rev-vdW-DF2 predicts that the band of the antisymmetric C-H stretch of CH3 bonded to Al (6 modes per cell) at the reacting site after the step O-SiMe3* + [AlMe2(OiPr)]2 → O-Al2Me3(OiPr)2* + SiMe4 (earlier: SiMe3(NMe2) binds at O-H and loses NMe2 as HNMe2) on (101)-oriented alpha-cristobalite SiO2 with 4.9 Q3 Si-OH surface sites per nm² (1.6 nm² surface cell) (remark: not checked against measurements; the product may have lower forms) has an out-of-plane IR intensity per cell of 10 km/mol.